When the Cuᵢ defect in 4H-silicon carbide (lowest-energy state along the hop path) is calculated with r2SCAN (remark: a rival form or path lies close; not checked against measurements), the lowest principal value of the elastic dipole (positive if it expands the crystal) (charge +1, Fermi level at the valence band top) is 11.6 eV, the middle principal value of the elastic dipole (positive if it expands the crystal) (charge +1, Fermi level at the valence band top) is 16.0 eV and the highest principal value of the elastic dipole (positive if it expands the crystal) (charge +1, Fermi level at the valence band top) is 16.0 eV.

When an isolated neutral Ti–Ti atom pair (zero of energy at infinitely separated atoms, lowest electronic state obtained) is calculated with scalar-relativistic PBE0 (remark: not checked against measurements), the interaction energy (0.5 Å apart) is 940.4 eV, the interaction energy (0.6 Å apart) is 535.4 eV, the interaction energy (0.7 Å apart) is 291.3 eV, the interaction energy (0.8 Å apart) is 167.5 eV, the interaction energy (0.9 Å apart) is 104.6 eV and the interaction energy (1 Å apart) is 63.69 eV.